When an ordered monolayer of the amine C12H27N (R-NH2 → RNH2*, R = dodecyl) on pristine Ag(111) (2-molecule cell, 5.56 molecules/nm²) is calculated with r2SCAN+rVV10 on rev-vdW-DF2 geometries (remark: not checked against measurements), the work function of the surface without the monolayer is 4.53 eV. When an ordered monolayer of the phosphonic acid C18H39O3P (R-PO(OH)2 → RPO3H* + ½ H2, R = octadecyl) on pristine Ru(0001) (1-molecule cell, 3.97 molecules/nm²) is calculated with optB88-vdW on rev-vdW-DF2 geometries (remark: not checked against measurements; noisy by about 0.05 eV), the work function of the surface without the monolayer is 5.32 eV. We ran BEEF-vdW on rev-vdW-DF2 geometries on an ordered monolayer of the thiol C12H10S (R-SH → RS* + ½ H2, R = biphenyl-4-yl) on bare Ta(110) (3.72 molecules per nm², 2 per cell) (remark: not checked against measurements) and found that its work function of the surface without the monolayer is 5.00 eV. When an ordered monolayer of the thiol C10H5F17S (R-SH → RS* + ½ H2, R = 1H,1H,2H,2H-perfluorodecyl) on pristine Ir(111) (2-molecule cell, 3.14 molecules/nm²) is calculated with optB88-vdW on rev-vdW-DF2 geometries (remark: not checked against measurements; noisy by about 0.05 eV), the work function of the surface without the monolayer is 5.78 eV.